First-principles data

Formula  Space group  Functional  Remark  Result
SrCu2BSe4  I-42m, #121  DFT (r2SCAN)  -  maximum ρλ over the transport axes 33.7 ×10⁻¹⁶ Ω m²
Rh4IrIn5  P4/mmm  DFT (r2SCAN)  metallic, and in good metals electrons carry most of the heat  Pugh's ratio B/G 2.61; longitudinal wave velocity 4.75 km/s; shear-wave speed cs 2.39 km/s; mean sound velocity vm 2.69 km/s; Debye temperature 314 K; minimum lattice thermal conductivity 0.82 W m-1 K-1
Ag2CuSb  P4/mmm, #123  DFT (r2SCAN)  -  smallest silver–silver separation d_min 2.87 angstrom; shortest Cu–Sb bond length 2.87 angstrom
RbSnGeCl5  C2/c, #15  r2SCAN+rVV10  -  ΔE_hull 95 meV atom⁻¹; cohesive energy 3.21 eV/atom; calculated density 3.00 g/cc; formation energy per atom including spin-orbit coupling -1.341 eV/atom
V2Ru3  I4/mmm, #139  DFT (r2SCAN)  -  plasma energy ħω_p 3.39 eV; square root of the mean-square Fermi velocity 2.82 ×10⁵ m/s; product of resistivity and mean free path 13.6 ×10⁻¹⁶ Ω m²; lowest Drude plasma frequency 2.10 eV; largest principal plasma frequency 3.87 eV; best-axis ρλ 10.8 ×10⁻¹⁶ Ω m²
Y3AuGe3  C2/m  DFT (r2SCAN)  metallic, and in good metals electrons carry most of the heat  Pugh's ratio B/G 1.64; longitudinal wave velocity 4.72 km/s; shear-wave speed cs 2.74 km/s; mean sound velocity vm 3.04 km/s; Debye temperature 324 K; minimum lattice thermal conductivity 0.73 W m-1 K-1
YCo4Si  P-6m2  DFT (r2SCAN)  -  volume 13.8 Å³/atom
Na2CaHf3O8  R3m, #160  DFT (r2SCAN)  -  conduction-band effective mass 1.20 m_0